Simulation summary

cubic Rh7Sn [No. 225]
functional: DFT-r2SCAN
bulk modulus B_0: 252 GPa

pyrite-type rhodium ditelluride(201) surface
functional: r2SCAN+rVV10
γ_surf: 0.79 J m⁻²

orthorhombic KSrRh4As4 [No. 65]
functional: DFT-r2SCAN
G-modulus: 35 GPa
Young's modulus E: 90 GPa

orthorhombic nickel tellurite (NiTeO3) [No. 62]
functional: r2SCAN+U
computed smallest direct gap: 2.93 eV

monoclinic Ta2Mo2O11 [No. 12]
functional: G₀W₀@r2SCAN
computed G₀W₀ quasiparticle band gap: 3.04 eV

Mg5Cr7O16 [C2221]
functional: r2SCAN+U
average volume per atom: 10.4 Å³ per atom

monoclinic Hf7TeO16 [No. 4]
functional: DFT-HSE06
computed smallest direct gap: 4.31 eV

La3Cu3Sb4 [I-43d], (211) surface, another cut
functional: DFT-r2SCAN
remark: may be polar
γ_surf: 1.08 J m⁻²

orthorhombic ordered Ge0.375Si0.625 [No. 51]
functional: r2SCAN+rVV10
average volume per atom: 20.9 Å³ per atom

tetragonal Cu3ZnAl2Si5AsP12 [No. 82]
functional: DFT-r2SCAN
enthalpy of formation: -0.33 eV atom⁻¹

chalcopyrite-type BeSiP2
functional: LAK
computed band gap: 1.91 eV

Mn5Si3-type Y5Si3(10-12) surface
functional: DFT-r2SCAN
γ_surf: 1.18 J m⁻²

trigonal CsCu5O3(0001) surface [No. 164]
functional: r2SCAN+U+rVV10
IP: 2.28 eV

Ag16PbMg7Ge8Se32 [P1]
functional: HSEsol
average volume per atom: 25.4 Å³ per atom

TlTe2 [I4/mcm]
functional: DFT-r2SCAN
D_calc: 7.22 g cm⁻³
energy relative to competing phases: 62 meV/atom
cohesive energy: 2.34 eV atom⁻¹
total DOS at the Fermi energy: 0.94 per eV per atom

tetragonal Ti33N38 [No. 123]
functional: DFT-r2SCAN
average volume per atom: 11.0 Å³ per atom